Simulation summary

Task: estimate the optB88-vdW result for ZnRhLa in P-62m (remark: doubtful: it includes the strain energy of another functional's geometry).
Answer: enthalpy of formation -0.71 eV atom⁻¹